compound; system; functional; remark; result
atomic P adsorbed on Al-terminated Al3Ti(110); -; RPBE//rev-vdW-DF2; the same calculation in rev-vdW-DF2 missed its lab check; formation energy relative to PH3(g) and H2(g) -0.62 eV
one added water molecule (whole or as two hydroxyls) in amorphous Ga-Zn oxide (Ga:Zn = 1:1); at a site beside a void where it rests at charge 0 as two hydroxyls, with O bonded to Zn at 1.93 Å, Zn at 2.00 Å, Zn at 2.10 Å, and O bonded to Zn at 1.90 Å, Fermi level at the conduction band minimum, against water vapour; HISS; "a learned potential made the glass; not checked against measurements, and a related check on crystals missed; without dispersion; one site in one model"; E_form, charge state 0 -0.65 eV
interstitial H near the interface of amorphous HfO2 on amorphous InGa3Zn2O8; 1.4 Å into the amorphous InGa3Zn2O8 from interface 1, bonded to 1 O at charge +1, bonded to 1 In + 1 Zn at charge -1, Fermi level at the VBM of amorphous InGa3Zn2O8, against H2 molecules; r2SCAN meta-GGA; "one site in one model; not checked against measurements"; E_form(q = +1) -2.63 eV
CNH2 adsorbed on the (010) surface of ScSi with mixed Sc/Si termination (lattice parameters c < a < b); -; RPBE//rev-vdW-DF2; "the same calculation in rev-vdW-DF2 missed its lab check; the program warned about an electronic state"; formation energy relative to CH4(g), NH3(g) and H2(g) 2.48 eV